Simulation summary

Compound & Symmetry & System & Theory & Electrical resistivity of a square nanowire 8 nm wide at 300 K (r2SCAN, with any SOC correction) [μΩ-cm] \\
\hline
tetragonal Al$_2$GaSc & P4/mmm & spin-orbit: if heavy & DFT-r2SCAN & 24.7 \\